Calculated properties

Task: estimate the PET-OMat-S (machine-learned potential) result for VCr in Pm-3m.
Answer: polycrystalline shear modulus in the Voigt-Reuss-Hill approximation 40.80 GPa, polycrystalline Young's modulus (Hill) 114.8 GPa, C11 342.5 GPa, C12 138.5 GPa, C44 19.64 GPa and ν_VRH 0.407

Task: estimate the DFT-PBE result for a free-standing 2D crystal of InI.
Answer: wavenumber of the lowest-lying optical phonon at the Brillouin zone centre (negative if imaginary) 25.92 cm^-1

Task: estimate the PBE+D3(BJ) result for a free-standing 2D crystal of SnAsSe.
Answer: heat of formation -0.02 eV atom⁻¹

Q: What does GFN1-xTB (tight binding) give for Ge2C in P-3m1?
A: The wavenumber of the lowest-lying optical phonon at the Brillouin zone centre (negative if imaginary) is 38.74 cm^-1.

Q: What does EAM (force field) give for Ni3Fe in I4/mmm (ε_biax = -1.2% in the (001) plane)?
A: The E_strained − E_unstrained is 4.297 meV/atom and the mean in-plane stress σ∥ (positive = tensile) is -5.754 GPa.

In the lab, SnO2 (P42/mnm) shows a band gap of 3.5 eV (n-type electrode).
Q: What does mBJ give for SnO2 in P6222 (same cell size and shape as TiO2)?
A: The calculated bandgap energy is 4.23 eV.

Q: What does r2SCAN+D3(BJ) give for NbMoSe4 in Cm (-0.75% axial strain in the [100] direction)?
A: The D(E) averaged from about 0.2 eV below to about 0.2 eV above EF is 0.542 states/eV per atom, the E_strained − E_unstrained is 0.276 meV/atom and the uniaxial tensile stress (negative in compression) is -0.402 GPa.

Q: What does HSE03 give for orthorhombic LiTiPO5?
A: The calculated bandgap energy is 4.95 eV.